Calculated properties

Within r²SCAN, SrCeV$_{2}$O$_{8}$ [I-4m2, no. 119] is found to have a minimum V–O interatomic distance of 1.71 Å, a minimum Ce–O interatomic distance of 2.37 Å and a minimum Sr–O interatomic distance of 2.45 Å.